Calculated properties

With r2SCAN with HSE06 band edges, we obtain for NiZr deposited on a-SiO2 (remark: a learned potential made the glass; doubtful) a p-SBH of 5.49 eV.
Calculations on Ca3Pt deposited on a-HfO2 with r2SCAN with HSE06 band edges (remark: a learned potential made the glass; doubtful) yield a p-SBH of 4.571 eV.
Calculations on a-Ga0.7In0.3O1.09N0.27/GaN with r2SCAN with hybrid band edges (remark: a learned potential made the glass) yield a VBO (hole barrier) of 0.243 eV.
Calculations on crystalline Ti3Rh deposited on a-HfO2, with 4.5 interfacial O atoms per nm² with r2SCAN with HSE06 band edges (remark: a learned potential made the glass; doubtful) yield a p-SBH of 4.265 eV.